DFT results

At the r²SCAN+rVV10 level, the (111) surface of La$_3$N$_5$Ru (P4/ncc, No. 130) shows a surface energy per unit area of 1.23 J m-2.